binary-encounter-Bethe (BEB) theory on G0W0 levels//ωB97X-D3(BJ) predicts that gaseous SiCl2Br2 (name: dibromodichlorosilane) (remark: not checked against measurements) has a Maxwellian-averaged ionization rate coefficient at an electron temperature of 2 eV of 3.4e-16 m³/s, a Maxwellian-averaged ionization rate coefficient at an electron temperature of 3 eV of 3.3e-15 m³/s, a Maxwellian-averaged ionization rate coefficient at an electron temperature of 5 eV of 2.4e-14 m³/s and a Maxwellian-averaged ionization rate coefficient at an electron temperature of 10 eV of 1.3e-13 m³/s.
r²SCAN+rVV10 gives lithium and phosphorus co-doped zinc blende GaN, 8.33 at.% Li and 8.33 at.% P on the cation sublattice (stress-free, one quasi-random Ga40Li4P4N48 cell) a unit-cell volume per cation site of 22.08 Å3.
r²SCAN+rVV10 predicts that the reaction Al-O-H* + AlMe3 → Al-O-AlMe2* + CH4 (next cycle's ligand exchange; following O-H* + AlMe3 → O-AlMe2* + CH4 and then O-AlMe2* + H2O → O-AlMe(OH)* + CH4 and then O-AlMe(OH)* + H2O → O-Al(OH)2* + CH4; the grafted Al is bonded to one O and one OH of the surface) on OH-terminated α-cristobalite SiO$_2$(101) with 4.9 OH nm⁻² as single silanols (1.63 nm² cell) (remark: the reference surface relaxed to a lower form; the starting fragment isn't quite the equation's) has a post-reaction HOMO level of the slab relative to E$_{vac}$ (any gaseous by-product removed) of -6.58 eV, a vacuum-referenced LUMO level of the slab after the step and desorption of any gaseous product of -1.12 eV and an outward dipole of the supercell after the reaction and removal of any gaseous by-product, minus that of the pre-reaction surface of 0.41 e Å.
r²SCAN ΔSCF on HSE06 geometries gives an O atom (bonded to 1 Ga at 1.83 Å, 1 Al at 1.86 Å and 1 Zn at 1.98 Å; 3.0 Å from the defect's centre; 0.8 Å into the amorphous InGaZnO4 from the interface) at a Ga vacancy with added 2 H (charge -1; 2.3 Å into the amorphous InGaZnO4 from the interface) in a stack of all-amorphous Al$_2$O$_3$-on-InGaZnO$_4$ stack (remark: atoms' shifts narrowly missed their lab check; one small model of the interface; includes a wider rearrangement of the stack; an unsure alignment; the passivant doesn't stay bonded at the defect) an O 1s chemical shift from the average binding energy in the bulk-like region of the amorphous InGaZnO$_4$ in the absence of the defect of -0.16 eV.
r²SCAN on HSE06 geometries gives Fe on Ga's site next to interstitial F in wurtzite GaN (P63mc) (charge -1, spin 5/2, about Cs symmetry, nucleus: Ga with 4 N at 1.91 to 1.95 Å, 3.2 Å from the atom with the most spin, mean of 2 alike) (remark: the isotropic part lacks core polarization; in a test radical the isotropic part was over 25% off the all-electron value) a gallium-69 contact hyperfine constant of 4.43 MHz and a Ga-69 dipolar hyperfine constant A$_{dip}$ (A∥ = A$_{iso}$ + 2A_dip) of 0.81 MHz.
RPBE//r²SCAN+rVV10 gives the reaction 1/2 H2(g) → H(surface) on initially bare bixbyite In2O3(111), after adsorbing 20.3 H per nm² (1.78 nm² cell) (remark: not checked against measurements; a rebuilt layer, which a real surface needn't reach; electrons probably enter the slab's conduction band, so it's sensitive to the cell and method) a mean energy change of the reaction on going from 13.5 nm⁻² to this coverage of 0.44 eV.
HSE06 gives S on Si's site next to interstitial H in diamond cubic Si (Fd-3m) (charge 0, spin 1/2, about C3v symmetry, nucleus: Si with 1 H at 1.52 Å and 3 Si at 2.33 Å, 4.53 Å from the atom with the most spin) (remark: the cell is far too small for this state) an atomic spin population (Voronoi partitioning) of 0.006 electrons, a PAW-sphere s spin population of the atom of 0.003 electrons and an integrated p spin density inside the atomic PAW sphere of 0.001 electrons.
r²SCAN predicts that an extra B atom in amorphous Al60Ti40 (in one cell, at the most stable site, with nearby atoms Al 2.19, Al 2.23, Ti 2.31, Ti 2.32, Al 2.37, Ti 2.38, Ti 2.60 Å away, without zero-point energy) (remark: not checked against measurements; a learned potential made the glass) has a per-atom solution energy at the ground-state site, relative to α-rhombohedral boron of -0.89 eV.
RPBE//rev-vdW-DF2 predicts that the reaction HCOOH* → HCO* + OH* on Ir(111) precovered with 1.9 acac per nm² (1.61 nm² cell, acac: acetylacetonate) (remark: the clean surface's cell may differ in width) has an E$_{TS}$(covered) − E$_{TS}$(clean), both relative to the gas phase of -0.03 eV.
HSE06-D3(BJ)//r²SCAN+rVV10 predicts that the reaction O-H* + O-Al(acac)2* → (O)2Al(acac)* + Hacac (later ligand exchange; following O-H* + Al(acac)3 → O-Al(acac)2* + Hacac; the grafted Al is bonded to one O and two OH of the surface) on hydroxylated α-Al$_2$O$_3$(0001) slab carrying 15.3 bridging OH groups per square nanometre (1.37 nm² cell) (remark: r2SCAN+rVV10 missed its lab check on barriers; the path ends above the lowest product, and the step's own rise may be far lower) has an effective barrier with desorption included (largest climb from any state to a later one along the reaction path) of 1.83 eV.
HSE06 (relaxed in HSE06) predicts that H_O in a-InWO (In:W = 14:1) (mean over sites) (remark: a learned potential made the glass; not checked against measurements; only 6 of 12 sites gave a value) has a reaction energy per H atom for vacancy filling by H$_2$ gas (negative if favourable), vacancy charge +2 empty and +1 filled, E$_F$ at the conduction band minimum of 0.29 eV.
r²SCAN+rVV10//rev-vdW-DF2 gives the reaction Rh(EtCp)(chd)(g) + 17/2 H2(g) → Rh(s) + C6H6(g) + 7 CH4(g) (chd: 1,3-cyclohexadiene) (remark: this method missed its lab check, putting depositions too far uphill) a ΔE$_{el}$ for the reaction of -8.13 eV, a reaction Gibbs energy at 200 °C with all gaseous species at partial pressures of 1 bar of -6.65 eV, a reaction Gibbs energy at 300 °C with all gaseous species at partial pressures of 1 bar of -6.58 eV and a reaction Gibbs energy at 400 °C with all gaseous species at partial pressures of 1 bar of -6.48 eV.
HSE06 gives a tin-on-antimony substitution in ordered AlSb$_{0.5}$As$_{0.5}$ (P$\bar{4}$m2, #115) (an ordered alloy) (remark: not checked against measurements) a lowest thermodynamically stable charge state of -1 e.
r²SCAN gives an O atom (bonded to 2 In and 2 Ga; 3.02 Å from the defect) at an O vacancy (charge 0; the missing O was bonded to 2 Ga and 1 Zn; nearest metals Ga at 1.5 Å, Ga at 1.5 Å, Zn at 2.0 Å, Ga at 2.9 Å and Zn at 3.5 Å) in non-crystalline In–Ga–Zn oxide with [In]:[Ga]:[Zn] = 1:3:2 (remark: not checked against measurements; a learned potential made the glass; with the core hole its sign may differ) an initial-state contribution to the O 1s binding energy shift from the average over O atoms in the defect-free film of 0.35 eV and a defect-induced initial-state shift in the O 1s binding energy of the same atom of -0.05 eV.
ωB97M-V//r²SCAN+rVV10 predicts that the reaction Zr* + 4 F* + 2 NH3(g) → ZrF2(NH2)2(g) + 2 HF(g) at the added Zr atom (originally bonded to 6 F) on β-ZrF$_4$(100) with one additional formula unit of ZrF$_4$ (1.54 nm² cell) (remark: r2SCAN+rVV10 missed its lab check on which materials etch) has a total reaction energy per atom removed of 4.51 eV.
rev-vdW-DF2 gives B/W(100) (1.2 B atoms/nm², most stable site) (remark: this method missed its lab check on pure metals) an energy of adsorption per boron atom from BH$_3$ gas with 3/2 H$_2$ gas given off (negative for an exothermic process) of -2.49 eV.
HSE06 ΔSCF on r²SCAN+rVV10 geometries predicts that a C atom (bonded to 2 O and C, and to O of the surface) of intact adsorbed EtCOOH on clean ($\bar{1}$11)-oriented monoclinic ZrO$_2$ surface (coverage 0.75 per nm²) (remark: not checked against measurements; at best metastable, as a reacted form is lower; a bond of the surface opens) has a ΔBE(C 1s) relative to the C bonded to 2 O and C in gaseous propanoic acid of -0.93 eV.
r²SCAN+rVV10 gives a gain peak (mostly the symmetric C-H stretch of CH3 bonded to O) in the infrared difference spectrum (after less before, reacting groups only, field normal to the surface, 20 cm-1 line width) of the step N-H* + Si(nPr)(OMe)3 → N-Si(nPr)(OMe)2* + MeOH on β-Si$_3$N$_4$(0001) with 6.0 NH$_2$/nm² and 6.0 NH/nm² (1.5 nm² cell) (remark: not checked against measurements; the product may have lower forms) a ΔI$_{IR}$ gained per cell (equal-height single line) of 35 km/mol.
HSE06 predicts that F on O's site next to Ti on Hf's site in HfO2 (Pca21) (charge 0, spin 1/2, on the O site with 3 Hf at a mean 2.10 Å, about C1 symmetry, nucleus: O with 2 Hf at 2.01 to 2.09 Å and 1 Ti at 2.12 Å, 2.12 Å from the atom with the most spin) (remark: the electron may be partly the host's own) has a principal component of A(¹⁷O) with the smallest absolute value of -1.61 MHz, an oxygen-17 hyperfine interaction tensor eigenvalue with the middle absolute value of 4.20 MHz, a ¹⁷O HFC principal value A$_{ii}$ (greatest in magnitude) of 4.79 MHz and a core-polarization contribution to the ¹⁷O isotropic hyperfine coupling constant of 0.58 MHz.
PBEsol predicts that 12.5 cat.% Y + 6.25 cat.% Ge co-doped tetragonal HfO$_2$ (P42/nmc) with compensating O vacancies on 3.12% of O sites (stress-free, one quasi-random Hf26Y4Ge2O62 cell) (remark: not checked against measurements; the tetragonal cell is distorted, and is tetragonal only on average) has a ⟨ε$_∞$⟩ of 4.98.
HSE06 on r²SCAN+rVV10 geometries predicts that a bilayer of H-WSeTe (Se-W-Te from the bottom) in AbA CbC stacking (sites lettered from the bottom, anions in capitals) (remark: not checked against measurements) has a valence-band maximum (VBM) at K vs. vacuum above the slab of -4.240 eV, a layer-resolved VBM weight (layer 1, numbered bottom to top) of 99 %, a layer-resolved VBM weight (layer 2, numbered bottom to top) of 1 %, a conduction band edge at K with respect to the vacuum level above the slab of -3.106 eV, a layer 1 contribution to the CBM (layers counted from the bottom) of 0.00 % and a layer 2 contribution to the CBM (layers counted from the bottom) of 100 %.
PBEsol on HSE06 geometries gives interstitial hydrogen adjacent to a strontium-on-hafnium substitution in ordered Hf$_{0.5}$Zr$_{0.5}$O$_2$ (Pc, #7) (polar orthorhombic phase, Hf and Zr in alternate (001) planes, charge 0, spin 1/2, about C1 symmetry, nucleus: Zr with 7 O at 2.02 to 2.29 Å, 4.02 Å from the atom with the most spin) (remark: this charge is never the stable one; the isotropic part lacks core polarization) a ⁹¹Zr dipolar hyperfine term T (A∥ = a$_{iso}$ + 2T) of -5.91 MHz.
r²SCAN predicts that an O atom (neighbours Ga at 1.88 Å (which has 4 O), Ga at 1.89 Å (4 O), Zn at 1.92 Å (4 O)) in amorphous Ga-Zn oxide (Ga:Zn = 1:1) (defect-free, quenched sample 6) (remark: not checked against measurements; a learned potential made the glass) has an initial-state contribution to the O 1s binding energy shift from the average over O atoms in the defect-free film of 0.21 eV.
LAK ΔSCF on r²SCAN geometries gives an O atom (neighbours Zn at 1.98 Å (which has 4 O), Zn at 1.98 Å (4 O), Zn at 2.07 Å (4 O), In at 2.17 Å (5 O); 2.45 Å from the defect) at an O vacancy holding one H (charge +1; as H on metal; the missing O was bonded to 2 In and 2 Zn; nearest metals In at 1.8 Å, In at 2.1 Å, Zn at 2.4 Å, Zn at 2.7 Å and Zn at 2.9 Å) in non-crystalline In–Ga–Zn oxide with [In]:[Ga]:[Zn] = 5:1:6 (remark: not checked against measurements; a learned potential made the glass; includes a lasting rearrangement of the glass; without the cell's charged background, about 0.2 eV higher per unit of positive charge) an O 1s core-level binding energy shift relative to the O average in the defect-free film of 0.76 eV.